DFT results

HISS run on amorphous indium tin zinc oxide (In:Sn:Zn = 4:1:1 in atomic ratio) with interstitial hydrogen, Fermi level at the conduction band minimum, against ½H2 (remark: a learned potential made the glass; not checked against measurements) finished: inter-sample standard deviation of the defect formation energy at its most stable site, charge +1 = 0.25 eV, standard deviation across samples of the formation energy at the most stable site in charge state -1 (hydride only for charge -1) = 0.20 eV